Calculations on MgZn2O3 [P3m1] (-1% biaxial strain in the (0001) plane) with rigid-ion Morse (force field) yield a volume of 11.7 Å³/atom. Calculations on HfZrNb2N4 [Pmm2] with MACE-MPA-0 (machine-learned potential) yield a lowest optical phonon at the zone centre (negative if imaginary) of 141.8 cm⁻¹. Calculations on TaNb2CN2 [C2/m] (at 8 GPa) with GGA-PBEsol yield a density of states within about 0.4 eV of the Fermi level of 0.403 states/eV per atom. Calculations on NaLiMn4S8 [F-43m] with GGA-PBEsol yield a formation energy of -0.70 eV/atom. With HSE06@PBE, we obtain for Ge2O3 [P2_1/c] a calculated band gap of 2.84 eV. Calculations on BaAg2S2 [P-3m1] with GGA-PBEsol yield a formation energy of -0.90 eV/atom. With GGA-PBEsol, we obtain for TaSi2C3 [P3m1] (+1.5% uniaxial strain along [0001]) a volume of 11.7 Å³/atom. With GGA-PBE, we obtain for α-quartz-type GaAsO4 [P3121] a calculated smallest direct gap of 3.268 eV. With r2SCAN+rVV10, we obtain for Sn2SiC [R3m] (at 6 GPa) a change in volume of -6.965 %. With GGA-PBE, we obtain for TiNbGe4 [F222] (-4.5% biaxial strain in the (001) plane, other dimensions held) a mean distance to the nearest neighbour of 2.614 Å, a shortest distance from Nb to its first shell of neighbours of 2.634 Å and a longest distance from Nb to its first shell of neighbours of 2.784 Å. Calculations on Li3CrF6 [P-4n2] with PBE+U yield a lattice constant a of 4.838 Å and a lattice constant c of 8.905 Å. With GGA-PBEsol, we obtain for Ti4C3N [Pm-3m] a density of states within about 0.2 eV of the Fermi level of 0.222 states/eV per atom, a shear modulus (Hill average) of 206.8 GPa, a Young's modulus (Hill average) of 496.5 GPa, an elastic constant C11 of 582.9 GPa, an elastic constant C12 of 122.8 GPa and an elastic constant C44 of 192.6 GPa. With vdW-DF-cx, we obtain for InGa3Te2Se2 [P3m1] (-0.8% biaxial strain in the (0001) plane) a calculated band gap of 0.47 eV. Calculations on NaCuSe [P4/nmm] (+2.4% uniaxial strain along [110]) with PBEsol+D3(BJ) yield a lowest optical phonon at the zone centre (negative if imaginary) of 55.75 cm⁻¹. Calculations on fluorite CaF2 (+3% uniaxial strain along [001]) with r2SCAN+D3(BJ) yield an energy relative to the unstrained cell of 4.972 meV/atom and a uniaxial stress, positive in tension of 4.394 GPa. Calculations on Ag2In3 [P-3m1] with PET-OMat-S (machine-learned potential) yield a shear modulus (Hill average) of 5.77 GPa, a Young's modulus (Hill average) of 16.70 GPa, an elastic constant C11 of 59.10 GPa, an elastic constant C12 of 51.33 GPa, an elastic constant C13 of 42.81 GPa and an elastic constant C33 of 85.09 GPa. With rev-vdW-DF2, we obtain for TiZrN2 [P4/mmm] a calculated band gap of 0.00 eV. With GGA-PBE, we obtain for a nanosheet of Zn2NBr (-2% biaxial strain in its plane) a lowest optical phonon at the zone centre (negative if imaginary) of 65.29 cm⁻¹. Calculations on InGa2SbAs2 [P3m1] with GGA-PBE (remark: without LO-TO splitting) yield a highest zone-center phonon of 239 cm-1. Calculations on Ni2GeSi [Pmc2_1] (-1.5% biaxial strain in the (100) plane, other dimensions held) with RPBE yield a density of states within about 0.2 eV of the Fermi level of 0.284 states/eV per atom. Calculations on La2FeAlO6 [P4/mmm] with GGA-PBE yield a density of states within about 0.2 eV of the Fermi level of 0.268 states/eV per atom and a spin polarisation near the Fermi level of -55.50 %. Calculations on Rb3MnF5 [P4/mbm] with r²SCAN yield a magnetic moment of 0.56 μB/atom. Calculations on NiCu3 [Pmm2] with EAM (force field) yield a volume of 11.8 Å³/atom. With CHGNet 0.3.0 (machine-learned potential), we obtain for PbAl2SnO6 [P4/mmm] (at 1.5 GPa) a volume of 10.6 Å³/atom. Calculations on Ge2Si [I4/mmm] with GGA-PBEsol yield a density of 5.527 g/cm³, a mean distance to the nearest neighbour of 2.708 Å, a lattice constant a of 3.207 Å, a lattice constant c of 10.13 Å and a shortest distance from Si to another atom of 2.708 Å. With SCAN, we obtain for zinc-blende AlAs (-1.2% uniaxial strain along [001]) a calculated smallest direct gap of 2.508 eV. In the lab, unstrained AlAs (F-43m) shows a smallest direct gap of 3.0 eV (300 K). Calculations on W4SSe6Te [Cm] (-1.5% biaxial strain in the (100) plane) with GFN1-xTB (tight binding) yield a calculated smallest direct gap of 1.304 eV. Calculations on ZnS [P6_3mc] (started as P63mc (form 1)) with WC yield a calculated band gap of 2.40 eV. In the lab, ZnS (phase not stated) shows a band gap of 3.54 eV (bulk). With DFT-LDA, we obtain for YAlO3 [R-3c] a formation energy of -3.78 eV/atom. In experiments on YAlO3 (perovskite, Pnma), the formation enthalpy is -1813.4 kJ/mol (298 K). With DFT-LDA, we obtain for SnGe2SiO8 [Imm2] (at 12 GPa) a volume of 9.1 Å³/atom. Calculations on TaWSSe3 [P3m1] with PBE+D3(BJ) yield a density of states within about 0.2 eV of the Fermi level of 0.443 states/eV per atom, a shear modulus (Hill average) of 36.35 GPa, a Young's modulus (Hill average) of 89.78 GPa, an elastic constant C11 of 188.2 GPa, an elastic constant C12 of 46.44 GPa and an elastic constant C13 of 10.88 GPa. With GGA-PBE, we obtain for Cd2Mn2PAs [P4mm] a magnetic moment of 0.00 μB/atom.